DFT results

Cs2ZrCl4Br2 [#12] by r²SCAN+SOC (remark: doubtful: it includes the strain energy of another functional's geometry) → formation energy -2.22 eV per atom
ThSi2-type YSi2(110) slab [#141], 8.3 Å thin film by HISS → work function 3.89 eV [experiment: YSi2 (phase not stated): work function = 3.2 eV (thermionic emission)]